Calculated properties

Task: estimate the DFT-PBEsol result for InAuS2 (P3m1, trigonal).
Answer: V/N 24 Å3/atom

Q: What does WC give for GeBiSbSe4 (I-4m2)?
A: The V/N is 26 Å3/atom.